Q: What does BLYP give for the (100) Li2Mg surface [No. 63] (slab thickness = 4.9 Å)?
A: The surface energy is 0.39 J/m2.